Computed values

Q: What does MS-B86bl give for monoclinic Sr2AgAuPSb (Cm) (remark: doubtful)?
A: The density of states within about 0.4 eV of the Fermi level is 0.148 states/eV per atom.

Q: What does r²SCAN+SOC give for trigonal PtAu2Cu9 (P-3m1)?
A: The density of states within about 0.4 eV of the Fermi level is 0.261 states/eV per atom.

Q: What does LDA give for V2TiReS8 (Pmm2)?
A: The density of states within about 0.4 eV of the Fermi level is 0.356 states/eV per atom, the spin polarisation near the Fermi level is 9.64 % and the largest spin moment on one atom is 0.562 μB.

Q: What does revTPSS give for orthorhombic CaPd2As3P (Imm2)?
A: The density of states within about 0.4 eV of the Fermi level is 0.292 states/eV per atom.

Q: What does LDA give for TiV3C4 (Pmm2)?
A: The density of states within about 0.4 eV of the Fermi level is 0.622 states/eV per atom.

Task: estimate the r²SCAN+D3(BJ)-ATM result for half-Heusler AuCaBi.
Answer: density of states within about 0.4 eV of the Fermi level 0.113 states/eV per atom

Q: What does PBEsol give for trigonal Ti5VAl2C4 (P-3m1)?
A: The density of states within about 0.4 eV of the Fermi level is 0.336 states/eV per atom, the shear modulus (Hill average) is 137.4 GPa, the Young's modulus (Hill average) is 325.7 GPa, the elastic constant C11 is 374.9 GPa, the elastic constant C12 is 78.28 GPa and the elastic constant C13 is 84.48 GPa.

Q: What does HISS give for orthorhombic NbMo4Si (Amm2)?
A: The density of states within about 0.4 eV of the Fermi level is 0.538 states/eV per atom, the highest zone-centre vibration of the computed cell is 337.1 cm⁻¹ and the energy of mixing from Nb5Si and Mo5Si in the Cmmm structure is -33.12 meV/atom.

Q: What does r2SCAN give for orthorhombic Co2Ni2GaHg3 (Fmmm)?
A: The density of states within about 0.4 eV of the Fermi level is 0.599 states/eV per atom, the spin polarisation near the Fermi level is -25.24 %, the highest zone-centre vibration of the computed cell is 220.4 cm⁻¹ and the largest spin moment on one atom is 1.677 μB.

Task: estimate the rMGGAC result for hexagonal HfNbN2 (P-6m2) (superlattice period 1 + 1).
Answer: density of states within about 0.4 eV of the Fermi level 0.345 states/eV per atom

Q: What does HSE06 give for tetragonal PdNiSn4 (P4/mmm)?
A: The density of states within about 0.4 eV of the Fermi level is 0.315 states/eV per atom.

Task: estimate the LDA result for tetragonal RuPd2NiGe2 (P-4m2).
Answer: density of states within about 0.4 eV of the Fermi level 0.817 states/eV per atom

Task: estimate the optB88-vdW result for trigonal Hf4ZrS9Te (P3m1) (under uniaxial strain of +3% in the [11-20] direction).
Answer: density of states within about 0.4 eV of the Fermi level 0.218 states/eV per atom, energy relative to the unstrained cell 7.623 meV/atom and uniaxial stress, positive in tension 3.555 GPa

Task: estimate the PBEsol result for monoclinic Sc6P3TeSe2 (C2/m).
Answer: density of states within about 0.4 eV of the Fermi level 0.395 states/eV per atom, shear modulus (Hill average) 59.91 GPa, Young's modulus (Hill average) 147.6 GPa, Poisson's ratio (Hill average) 0.232, longitudinal speed of sound in a polycrystal 6.132 km/s and transverse speed of sound in a polycrystal 3.623 km/s

Q: What does revTPSS give for cubic IrSn2 (Fm-3m)?
A: The density of states within about 0.4 eV of the Fermi level is 0.440 states/eV per atom.

Task: estimate the r²SCAN-L result for rhombohedral Cd3HgSb4As4 (R3m) (ε_biax = +1.5% in the (0001) plane).
Answer: density of states within about 0.4 eV of the Fermi level 0.344 states/eV per atom and mean in-plane stress, positive in tension 0.913 GPa

Task: estimate the BEEF-vdW result for orthorhombic HfNi2Ga (Immm).
Answer: density of states within about 0.4 eV of the Fermi level 0.664 states/eV per atom

Task: estimate the HSE06 result for TiV3Rh2Pt2 (Fmmm).
Answer: density of states within about 0.4 eV of the Fermi level 0.702 states/eV per atom, highest zone-centre vibration of the computed cell 305.1 cm⁻¹ and energy of mixing from V2RhPt and Ti2RhPt in the P4/mmm structure 20.75 meV/atom

Q: What does r2SCAN give for PdRh2Al3 (P-3m1)?
A: The density of states within about 0.4 eV of the Fermi level is 0.473 states/eV per atom.

Task: estimate the WC result for monoclinic TaRu2Pt (C2/m).
Answer: density of states within about 0.4 eV of the Fermi level 0.741 states/eV per atom

Q: What does HSE06 give for Ru2PdAl2 (Fmm2)?
A: The density of states within about 0.4 eV of the Fermi level is 0.661 states/eV per atom.

Q: What does r²SCAN+SOC give for tetragonal W2Mo2GeSi7 (P4mm)?
A: The density of states within about 0.4 eV of the Fermi level is 0.101 states/eV per atom.

Task: estimate the HSE06 result for rock-salt ScS (Fm-3m).
Answer: density of states within about 0.4 eV of the Fermi level 0.395 states/eV per atom

Q: What does HSE06 give for tetragonal Au8SnSi (P-42m)?
A: The density of states within about 0.4 eV of the Fermi level is 0.119 states/eV per atom and the highest zone-centre vibration of the computed cell is 321.2 cm⁻¹.